First-principles data

When V₄O₅(PO₄)₂ (#1) is calculated with r²SCAN+U, the bulk modulus is 116 GPa.